## an O vacancy with added NH near the interface of amorphous HfO2 on amorphous In2O3, 2.0 Å into the amorphous HfO2 from interface 1
r²SCAN results
remark: one site in one model; a metastable level in HSE06; the passivant doesn't stay bonded at the defect; a nearby site is lower; a lower state of another sort isn't counted; includes a wider rearrangement of the stack; the same calculation in HSE06 missed its lab check
thermodynamic charge-state transition energy (+5/+4) measured from the valence band top of amorphous In2O3: 0.08 eV

## amorphous Ga-Zn oxide (Ga:Zn = 5:1), O atom (bonded to 3 Ga and 1 Zn; 3.37 Å from the defect) at interstitial H (charge -1; as a hydroxyl; nearest metals Zn at 2.2 Å, Ga at 2.6 Å, Ga at 2.7 Å, Ga at 2.8 Å and Ga at 2.9 Å)
r²SCAN results
remark: not checked against measurements; a learned potential made the glass; metals trap two of the electrons; includes a lasting rearrangement of the glass; without the cell's charged background, about 0.2 eV higher per unit of positive charge; with the core hole its sign may differ
O 1s binding energy shift without final-state effects, relative to the O average in the defect-free film: 0.04 eV
initial-state O 1s core-level binding energy shift relative to the same atom in the defect-free structure: 0.10 eV

## gaseous SiH2(OiPr), name: dihydrido(isopropoxo)silicon
binary-encounter-Bethe (BEB) theory on G0W0 levels//ωB97X-D3(BJ) results
remark: not checked against measurements
electron-impact total ionization cross section (TICS) at 70 eV: 14.4 Å²
electron-impact total ionization cross section (TICS) at 100 eV: 14.0 Å²
electron-impact total ionization cross section (TICS) at 200 eV: 11.0 Å²
electron-impact total ionization cross section (TICS) at 500 eV: 6.41 Å²
electron-impact total ionization cross section (TICS) at 1000 eV: 3.87 Å²

## amorphous In-Ga oxide (In:Ga = 1:2), O atom (bonded to 1 In and 2 Ga; 3.49 Å from the defect) at interstitial H (charge -1; as H on metal; nearest metals In at 1.8 Å, In at 2.0 Å, Ga at 2.7 Å, Ga at 2.9 Å and Ga at 3.0 Å)
r²SCAN results
remark: such values missed their lab check; a learned potential made the glass; usually not the lowest form at this charge
¹⁷O quadrupolar coupling constant C_Q: -4.59 MHz
EFG asymmetry parameter η: 0.58

## W (Im-3m), kink in a step parallel to the [-111] direction on the (211) facet, derived from the unreconstructed high-index (15 5 8) face with one kink every 8.2 Å and 10.7 Å wide terraces
GGA-PBEsol results
remark: not checked against measurements; not converged with the slab's thickness or the k-mesh; depends on the convention for the step's length, here its perpendicular projection
energy to form one of the step's two kinds of kink: 491 meV

## aqueous conversion of [Te(H2PO4)(OH)3] (seesaw, singlet, ligand bound by 1 phosphoryl O, protonated at phosphoryl O ×2) to [Te(H2PO4)(OH)3(H2O)2] (octahedral, singlet, ligand bound by 1 phosphoryl O, protonated at phosphoryl O ×2), balanced by liquid water; ligand, in any protonation state: phosphate
PBE0-D3(BJ)/SMD//B3LYP-D4 with no outer waters results
remark: not checked against measurements
standard free energy change ΔG° at 25 °C: 17.3 kJ/mol

## bimolecular gas-phase exchange WHF5 + SiH4 → WH2F4 + SiH3F
transition-state theory with Eckart tunneling on PBE0-D3(BJ)//ωB97X-D3(BJ) results
remark: not checked against measurements
log10 rate constant (cm3 molecule-1 s-1, 100 °C, high-P limit): -17.5
log10 rate constant (cm3 molecule-1 s-1, 200 °C, high-P limit): -16.7
log10 rate constant (cm3 molecule-1 s-1, 300 °C, high-P limit): -16.2
log10 rate constant (cm3 molecule-1 s-1, 400 °C, high-P limit): -15.7

## wurtzite AlN, Na incorporated on the Al sublattice (NaAl), charge +1, spin 3/2, about C3v symmetry, nucleus: Na with 4 N at 2.19 to 2.22 Å, part of the defect, 2.19 Å from the atom with the most spin
PBEsol on HSE06 geometries results
e²qQ/h for ²³Na: -0.62 MHz
spin density integrated over the atom's Voronoi cell: 0.076 electrons

## baddeleyite-type HfO2, Zr-O pair (Zr(Hf)–O(i)), charge -1, spin 1/2, about C1 symmetry, nucleus: O with 1 O at 2.03 Å and 3 Hf at 2.08 to 2.20 Å, 2.03 Å from the atom with the most spin
HSE results
remark: this charge is never the stable one
¹⁷O Fermi contact term: -53.5 MHz
¹⁷O anisotropic hfi parameter (A∥ − a)/2: -65.0 MHz
electric quadrupole interaction constant eQV_zz/h of O-17: -4.12 MHz
EFG asymmetry parameter η: 0.36
spin density integrated over the atom's Voronoi cell: 0.383 electrons
s-orbital spin population in the atom's PAW sphere: 0.009 electrons

## AbA CaC AbA BcB CaC-stacked 5-layer MoSe2, stacking listed bottom to top, anions in uppercase
rev-vdW-DF2 results
remark: not checked against measurements
lattice constant set equal to that of the freestanding monolayer: 3.294 Å
electrostatic potential of the top vacuum region relative to the bottom one: -109.4 mV
perpendicular 2D polarization P_⊥ (positive from bottom to top): -0.969 pC/m

## bare (100) surface of TiN, ordered monolayer of the alcohol C4H10O (R-OH → RO* + ½ H2, R = butyl), 3.74 × 10¹⁴ molecules/cm², 1 per cell
rev-vdW-DF2 results
remark: this kind of calculation missed its lab check; such tilts were far too large
θ_tilt of the chains (vs surface normal): 65 deg

## zincblende GaAs (F-43m), Ga-Si pair (GaAs–SiAs), lowest-energy configuration for each charge state
DD-r2SCAN results
remark: the spin is unsure
relaxation volume of the defect with charge 0: 5.2 Å³
lowest (most negative or least positive) strain derivative of the formation energy among defect orientations, (001) biaxial tension, q = 0: -70 meV/%
largest (most positive or least negative) strain derivative of the formation energy among defect orientations, (001) biaxial tension, q = 0: 26 meV/%
strain sensitivity of the defect formation energy under [110] uniaxial tensile stress, signed minimum over orientations (q = 0): -71 meV/%
maximum ∂E_form/∂ε over orientations, uniaxial tension along [110] with lateral relaxation, charge state 0: 46 meV/%

## zirconium sulfide ZrS2 (P-3m1), 1T, (0001)[2-1-10] shear, other stresses relaxed
r2SCAN+rVV10 results
remark: not checked against measurements; the indices depend on the axes' setting, which may be turned 180° about c from the usual one
γ_eng at τ_peak: 8.7 %

## Si(001)/nitrided SiO2/HfO2 stack, O atom (bonded to 2 Si at 1.64 to 1.66 Å with an angle of 139°; 2.0 Å from the defect's centre; 0.1 Å into the Si from the Si/SiO2 interface at the channel's lower face) at a Si dangling bond (backed by two Si and one O) with added F (charge 0; 0.2 Å into the amorphous SiO2 from the Si/SiO2 interface at the channel's lower face) in a stack
PBEsol ΔSCF on HSE06 geometries results
remark: atoms' shifts narrowly missed their lab check; one small model of the interface
O 1s core-level shift (CLS) referenced to the same atom in the defect-free cell: 0.15 eV
initial-state part of the defect-induced O 1s BE shift (same atom, with vs. without the defect): 0.12 eV
contribution of final-state screening to the oxygen 1s XPS shift compared with the same atom without the defect: 0.03 eV

## low-cristobalite SiO2 (101) facet terminated by single silanols at 4.9/nm², C atom (in a molecule with no bond to the surface; bonded to H, 2 C and Ir; C-C 1.43 Å, C-Ir 2.27 Å; one of 4 alike) of intact adsorbed (1,5-cyclooctadiene)(ethylcyclopentadienyl)iridium, adsorbed at a surface density of 0.61 × 10¹⁴ per cm²
r2SCAN ΔSCF on r2SCAN+rVV10 geometries results
remark: not checked against measurements
core-level C 1s binding-energy shift (relative to C bonded to H, 2 C and Ir in gaseous Ir(EtCp)(cod), a mean over 4 such atoms): 0.14 eV
initial-state part of the C 1s shift (relative to C bonded to H, 2 C and Ir in gaseous Ir(EtCp)(cod), a mean over 4 such atoms): 0.77 eV
final-state (screening) part of the C 1s shift (relative to C bonded to H, 2 C and Ir in gaseous Ir(EtCp)(cod), a mean over 4 such atoms): -0.63 eV

## anatase (TiO2), Mg-H pair (Mg(Ti)–H(i)), charge 0, spin 1/2, about Cs symmetry, nucleus: Ti with 6 O at 1.84 to 2.06 Å, 2.06 Å from the atom with the most spin, the higher in isotropic coupling's size of 2 such
HSE results
remark: this charge is never the stable one
p contribution to the site's PAW-sphere spin magnetisation: -0.003 electrons
atomic d spin population ρ_d (PAW sphere): -0.022 electrons

## Si(100)-(2×1) surface with every surface dimer terminated by one Cl per atom, etch step (*Si)2(*SiCl)SiCl + Br(g) → Si-Br-Si, with the radical bridging the two atoms whose bond has parted (Br• breaking the Si-Si dimer bond), periodic surface cell, 1.18 nm² in area
HSE06-D3(BJ)//r2SCAN+rVV10 results
remark: not checked against measurements; its electronic state is in doubt; other bonds change too; without the halogen atom's spin-orbit coupling
energy of the product relative to the separated reactants: -0.95 eV

## second intermediate in the aqueous cleavage of the Si-O bond of SiF3-OTi(OH)3 (a cluster model of a silicate of Ti) by water, 3 further explicit waters, in pure water, associative path; at this point: adduct
B3LYP-D4/C-PCM results
Si–O_LG distance (LG: leaving group): 1.762 Å

## antipolar o-Hf0.5Zr0.5O2 (Pbca) with 6.25% Mg cation substitution compensated by 3.12% vacancies on the O sublattice, polar-phase (001) in-plane lattice, ε_∥ = +2%, this phase in its lowest-energy epitaxial orientation, single quasirandom Hf15Zr15Mg2O62 supercell
HSE06 on r2SCAN+rVV10 geometries results
remark: not checked against measurements
energy above the polar Pca2_1 film: -11.8 meV per formula unit

## water-induced Al–N bond scission in aqueous Al(OH)2(H2O)-NH2 (a molecular model of AlN), hydrolyzed in pure water, 3 more waters included explicitly
ωB97M-V/SMD//B3LYP-D4 results
remark: this method missed its lab check; the change with temperature is unreliable; the metal has fewer neighbors than in many solids, so may react far more easily than its film; the metal may hold too few waters; ωB97M-V's barriers on metals are below measured ones
free energy of activation ΔG_act (80 °C, max. rise from reactants or any prior minimum): 42.8 kJ/mol
log10 of the pseudo-first-order Eyring rate constant per bond in s⁻¹ at 80 °C in pure water: 6.5
free energy of activation ΔG_act (160 °C, max. rise from reactants or any prior minimum): 55.4 kJ/mol
log10 of the pseudo-first-order Eyring rate constant per bond in s⁻¹ at 160 °C in pure water: 6.3

## SiO2 layer on Si0.75Ge0.25(110) strained to match silicon in-plane, Si dangling bond (backed by three Si, a centre of the Pb family) near the interface, 0.7 Å into the Si0.75Ge0.25 from interface 2, total charge 0, reaction: Si-H → H in one of that atom's back bonds
HISS + transition-state theory with a kT/h prefactor results
remark: one path at one site in one model; the same calculation in HSE06 missed its lab check
log10 of the ZPE-corrected forward rate constant in s⁻¹ at 125 °C: -14.2
log10 of the ZPE-corrected forward rate constant in s⁻¹ at 400 °C: -2.9

## Si–O bond-breaking step in the wet etching of SiO2 (modeled by the Si(OSiH3)(OH)F-OSiH3 cluster) by aqueous HF with H3PO4, reactants plus 3 explicit H2O, preformed etchant complex conc. 1 M, associative mechanism
B3LYP-D4/C-PCM results
remark: this method missed its lab check
ΔG at 25 °C from the lower to the upper of the two points defining the ωB97M-V barrier: 43.5 kJ/mol

## O vacancy near the interface of monoclinic ZrO2(001) on amorphous SiO2, site in the amorphous SiO2 film, 4.6 Å off interface 2, CN = 2 (Si)
r²SCAN results
remark: one site in one model; a metastable level in HSE06; the same calculation in HSE06 missed its lab check
thermodynamic transition level ε(+1/0) referenced to the valence band maximum of monoclinic ZrO2: 0.64 eV

## R3m-structured InGaZnO4 with 7.7×10²⁰ Tl atoms per cubic centimeter in place of 6.25% of its Ga atoms, Ga and Zn on separate crystal planes, periodically arranged neutral dopants, cell fixed to the undoped r2SCAN one, spin-orbit interaction omitted
TASK on r2SCAN geometries results
remark: not checked against measurements
E(lowest split CBM level, doped) − E_CBM(undoped): -0.195 eV
spectral weight of the lowest level formed by splitting of the conduction band edge E_c: 92 %
change in energy on doping of the second-lowest level arising from the conduction band edge splitting: 1.359 eV
Bloch spectral weight of the next-to-lowest level of the split CB edge: 7 %

## initially bare bixbyite Y2O3(111), after replacing 6.2 O per nm² by 2 Br each, 1.94 nm² cell
rev-vdW-DF2//r2SCAN+rVV10 results
remark: a rebuilt layer, which a real surface needn't reach
change in the vacuum level from the unmodified surface, with potentials aligned deep in the slab: 2.22 eV

## restructured bare (0001)-oriented beta-Si3N4 surface after exchanging 0.7 × 10¹⁴ N atoms/cm² for 3 Br apiece, reaction N(surface) + 3 HBr(g) → 3 Br(surface) + NH3(g), periodic surface cell, 1.50 nm² in area
RPBE//r2SCAN+rVV10 results
remark: not checked against measurements; a rebuilt layer, which a real surface needn't reach; its edge-sharing tetrahedra may be unusually reactive
mean energy change of the reaction on going from zero to this coverage: -5.05 eV

## zirconium silicide ZrSi2 (Cmcm), unsupported Ø 0.83 nm nanowire with [100] axial orientation, made, Zr4Si8 per period, 12 atoms in total
r²SCAN results
remark: this method missed its lab check on elements' work functions; partly reconstructed from the ideal cut
electron work function: 4.10 eV

## wurtzite GaN, Fe-S pair (FeGa–SN), charge +1, spin 5/2, about C3v symmetry, nucleus: Ga with 3 N at 1.91 Å and 1 S at 2.26 Å, 3.75 Å from the atom with the most spin, mean of 3 alike
PBEsol on HSE06 geometries results
C_Q(⁶⁹Ga): 40.1 MHz
spin density integrated over the atom's Voronoi cell: 0.010 electrons

## diamond (C), Be-S pair (BeC–SC), charge -1, spin 1/2, about Cs symmetry, nucleus: S with 3 C at 1.70 to 1.78 Å and 1 Be at 1.76 Å, part of the defect and with the most spin
HSE results
remark: the isotropic part lacks core polarization
isotropic ³³S hyperfine constant: 20.0 MHz
³³S axial hyperfine coupling constant b (where A∥ = a + 2b): 26.0 MHz

## Ge(100)-(2×1) surface with every surface dimer terminated by one Br per atom, etch step (*Ge)2(*GeBr)GeBr + Br(g) → Ge-Br-Ge, with the radical bridging the two atoms whose bond has parted (Br• breaking the Ge-Ge dimer bond), periodic surface cell, 1.28 nm² in area
r2SCAN+rVV10 results
remark: this method missed its lab check on barriers; a barrierless path may exist; semilocal DFT tends to lower or remove radicals' barriers; the saddle may be that of another motion
activation energy from the initial state: 0.09 eV
energy barrier for the back reaction: 0.61 eV
overall energy barrier (largest energy rise from any state to any later state): 0.09 eV

## monoclinic ZrO2 (P21/c), Al on Zr's site next to Ta on Zr's site, charge -1, spin 1/2, about C1 symmetry, nucleus: O with 3 Zr at 2.14 to 2.26 Å and 1 Ta at 2.21 Å, 2.21 Å from the atom with the most spin
PBEsol on HSE06 geometries results
¹⁷O Fermi contact term: 2.90 MHz
¹⁷O anisotropic hfi parameter (A∥ − a)/2: -1.82 MHz
electric quadrupole interaction constant eQV_zz/h of O-17: -1.49 MHz
spin density integrated over the atom's Voronoi cell: 0.033 electrons

## HCOOH(ads) → HCOO(ads) + H(ads) on Ru(0001) at a C2H5 precoverage of 4.9 nm⁻², slab area 1.02 × 10⁻¹⁴ cm² per cell
harmonic transition-state theory on optB88-vdW//rev-vdW-DF2 results
remark: the same calculation in rev-vdW-DF2 missed its lab check on clean surfaces' barriers; the layer has a lower arrangement that the search missed; the search may have missed a lower arrangement of the layer; any barrier to entering the layer is left out
log10 of the reactive uptake coefficient at 300 °C, excluding site blocking by the layer: 0.0